compound & case & functional & remark & Si 2p core-electron binding energy shift (ΔCEBE), with the average inside the silicon set to zero [eV] \\
\hline
Si(110) with an overlayer of SiO2 (model 2) & Si atom (bonded to 1 H at 1.49 Å and 3 Si at 2.28 to 2.34 Å; 2.1 Å into the Si from the interface) in a stack & r2SCAN ΔSCF on HSE06 geometries & atoms' shifts narrowly missed their lab check; one small model of the interface; the frozen core made Si's shifts 12% too large in test molecules & -0.02 \\